| formula | system | theory | remark | result |
|---|---|---|---|---|
| amorphous In-Ga-Zn oxide (In:Ga:Zn = 1:3:2) | Zn atom (bonded to 5 O; 3.92 Å from the defect) at an O vacancy holding one H (charge +1; as H on metal; the missing O was bonded to 2 In, 1 Ga and 1 Zn; nearest metals Ga at 1.7 Å, In at 2.1 Å, In at 2.6 Å, Zn at 2.6 Å and Ga at 3.7 Å) | r2SCAN | such values missed their lab check; a learned potential made the glass | zinc-67 quadrupolar coupling C_Q 11.1 MHz; asymmetry parameter η of the electric field gradient tensor 0.64 |
| amorphous In-Ga-Zn oxide (In:Ga:Zn = 1:1:4) | Zn atom (bonded to 4 O and 1 H; to 4 O without the defect; 1.73 Å from the defect) at interstitial H (charge -1; as H on metal; nearest metals Zn at 1.6 Å, Zn at 1.7 Å, Zn at 2.9 Å, Ga at 3.2 Å and In at 3.5 Å) | r2SCAN | such values missed their lab check; a learned potential made the glass; usually not the lowest form at this charge; includes a lasting rearrangement of the glass | zinc-67 quadrupolar coupling C_Q 10.8 MHz; asymmetry parameter η of the electric field gradient tensor 0.81 |
| low-density amorphous InGaZnO4 (5.24 g/cm³) | Zn atom (bonded to 4 O; 2.52 Å from the defect) at interstitial H (charge -1; as a hydroxyl; nearest metals Ga at 2.5 Å, Zn at 2.5 Å, In at 2.7 Å, Zn at 3.0 Å and In at 3.1 Å) | LAK on r2SCAN geometries | such values missed their lab check; a learned potential made the glass; it may ionize in a larger cell; metals trap two of the electrons, and in HSE06 such forms are almost never as stable as charge +1; includes a lasting rearrangement of the glass | zinc-67 quadrupolar coupling C_Q 26.9 MHz |
| amorphous indium zinc oxide with an atomic In:Zn ratio of 1:1 | Zn atom (bonded to 4 O; 3.92 Å from the defect) at an O vacancy holding one H (charge +1; as H on metal; the missing O was bonded to 2 In and 1 Zn; nearest metals In at 2.0 Å, Zn at 2.1 Å, In at 2.2 Å, In at 3.1 Å and Zn at 3.7 Å) | LAK on r2SCAN geometries | such values missed their lab check; a learned potential made the glass | zinc-67 quadrupolar coupling C_Q 28.7 MHz |
| amorphous phase of In-Ga-Zn-O with 1:1:2 cation stoichiometry | Zn atom (bonded to 3 O and 1 H; to 4 O without the defect; 1.82 Å from the defect) at an O vacancy holding one H (charge +1; as H on metal; the missing O was bonded to 1 In, 1 Ga and 2 Zn; nearest metals In at 2.0 Å, Zn at 2.3 Å, Zn at 2.4 Å, Ga at 2.7 Å and Zn at 3.5 Å) | HSE06 on r2SCAN geometries | such values missed their lab check; a learned potential made the glass; includes a lasting rearrangement of the glass | zinc-67 quadrupolar coupling C_Q -31.1 MHz |
| amorphous In-Ga-Zn oxide (In:Ga:Zn = 3:1:2) | Zn atom (bonded to 4 O; 3.58 Å from the defect) at an O vacancy (charge 0; the missing O was bonded to 1 In, 1 Ga and 2 Zn; nearest metals Ga at 1.7 Å, In at 1.9 Å, Zn at 2.4 Å, Zn at 2.9 Å and Zn at 2.9 Å) | LAK on r2SCAN geometries | such values missed their lab check; a learned potential made the glass; includes a lasting rearrangement of the glass | zinc-67 quadrupolar coupling C_Q 27.1 MHz |
| amorphous indium zinc oxide with an atomic In:Zn ratio of 1:5 | Zn atom (bonded to 4 O; 2.31 Å from the defect) at an O vacancy (charge 0; the missing O was bonded to 1 In and 4 Zn; nearest metals Zn at 1.7 Å, Zn at 1.7 Å, In at 2.3 Å, Zn at 2.3 Å and Zn at 2.4 Å) | LAK on r2SCAN geometries | such values missed their lab check; a learned potential made the glass; it may ionize in a larger cell | zinc-67 quadrupolar coupling C_Q 20.5 MHz |
| amorphous In-Ga-Zn oxide (In:Ga:Zn = 5:1:6) | Zn atom (bonded to 4 O; 3.70 Å from the defect) at an O vacancy holding one H (charge +1; as H on metal; the missing O was bonded to 4 In; nearest metals In at 1.9 Å, In at 2.3 Å, In at 2.3 Å, In at 2.4 Å and In at 3.8 Å) | r2SCAN | such values missed their lab check; a learned potential made the glass | zinc-67 quadrupolar coupling C_Q 16.5 MHz; asymmetry parameter η of the electric field gradient tensor 0.73 |
| amorphous phase of In-Ga-Zn-O with 1:3:6 cation stoichiometry | Zn atom (bonded to 4 O at 1.95 to 2.01 Å), non-defective cell, melt-quench realization 1 | r2SCAN | such values missed their lab check; a learned potential made the glass | zinc-67 quadrupolar coupling C_Q 14.9 MHz; asymmetry parameter η of the electric field gradient tensor 0.77 |
| amorphous Ga-Zn oxide (Ga:Zn = 1:2) | Zn atom (bonded to 4 O and 1 H; to 4 O without the defect; 1.68 Å from the defect) at an O vacancy holding two H (charge 0; as two H on metals; the missing O was bonded to 2 Ga and 1 Zn; nearest metals Ga at 1.8 Å, Zn at 2.0 Å, Zn at 2.5 Å, Zn at 2.6 Å and Zn at 3.5 Å) | LAK on r2SCAN geometries | such values missed their lab check; a learned potential made the glass; includes a lasting rearrangement of the glass | zinc-67 quadrupolar coupling C_Q -10.7 MHz |
| amorphous gallium zinc oxide with an atomic Ga:Zn ratio of 1:5 | Zn atom (bonded to 5 O at 2.03 to 2.09 Å), non-defective cell, melt-quench realization 2 | LAK on r2SCAN geometries | such values missed their lab check; a learned potential made the glass; the sign means little, as η is near 1 | zinc-67 quadrupolar coupling C_Q 10.9 MHz |
| amorphous indium zinc oxide with an atomic In:Zn ratio of 1:3 | Zn atom (bonded to 5 O; 2.34 Å from the defect) at interstitial H (charge +1; as a hydroxyl; nearest metals Zn at 2.3 Å, Zn at 2.3 Å, Zn at 2.5 Å, Zn at 2.5 Å and In at 2.6 Å) | r2SCAN | such values missed their lab check; a learned potential made the glass; the sign means little, as η is near 1 | zinc-67 quadrupolar coupling C_Q -18.6 MHz; asymmetry parameter η of the electric field gradient tensor 0.95 |
| amorphous phase of In-Ga-Zn-O with 2:1:2 cation stoichiometry | Zn atom (bonded to 5 O; 2.37 Å from the defect) at interstitial H (charge +1; as a hydroxyl; nearest metals Ga at 2.3 Å, Zn at 2.4 Å, Ga at 2.5 Å, Ga at 2.9 Å and In at 3.3 Å) | r2SCAN | such values missed their lab check; a learned potential made the glass; includes a lasting rearrangement of the glass | zinc-67 quadrupolar coupling C_Q -10.9 MHz; asymmetry parameter η of the electric field gradient tensor 0.41 |
| amorphous phase of In-Ga-Zn-O with 2:1:1 cation stoichiometry | Zn atom (bonded to 4 O; 3.32 Å from the defect) at interstitial H (charge -1; as H on metal; nearest metals Zn at 1.6 Å, Ga at 1.8 Å, In at 3.0 Å, In at 3.2 Å and Zn at 3.3 Å) | LAK on r2SCAN geometries | such values missed their lab check; a learned potential made the glass; usually not the lowest form at this charge | zinc-67 quadrupolar coupling C_Q -18.5 MHz |
| amorphous phase of In-Ga-Zn-O with 4:2:3 cation stoichiometry | Zn atom (bonded to 4 O; 3.83 Å from the defect) at an O vacancy (charge +2; the missing O was bonded to 1 In, 1 Ga and 1 Zn; nearest metals Zn at 2.2 Å, In at 2.2 Å, Ga at 2.3 Å, Zn at 3.3 Å and In at 3.4 Å) | HSE06 on r2SCAN geometries | such values missed their lab check; a learned potential made the glass | zinc-67 quadrupolar coupling C_Q -18.8 MHz |
| amorphous phase of In-Ga-Zn-O with 5:1:3 cation stoichiometry | Zn atom (bonded to 4 O; 2.79 Å from the defect) at an O vacancy (charge +2; the missing O was bonded to 2 In and 2 Zn; nearest metals Zn at 2.3 Å, In at 2.6 Å, Zn at 2.8 Å, In at 2.8 Å and Ga at 3.1 Å) | LAK on r2SCAN geometries | such values missed their lab check; a learned potential made the glass; includes a lasting rearrangement of the glass | zinc-67 quadrupolar coupling C_Q 27.7 MHz |